Computed values

formula	symmetry	method	remark	B/G ratio	longitudinal speed of sound [km/s]	transverse acoustic velocity [km/s]	Debye velocity [km/s]	Θ_D [K]	minimum lattice contribution to the thermal conductivity [W m-1 K-1]	observed
orthorhombic GdNi	Cmcm	r2SCAN meta-GGA	metallic, and in good metals electrons carry most of the heat	3.54	3.41	1.55	1.74	190	0.49	Debye temperature 205 K (CrB type, calorimetric, Debye fit above the Curie point, corrected for 5 at.% oxide, heat capacity fit)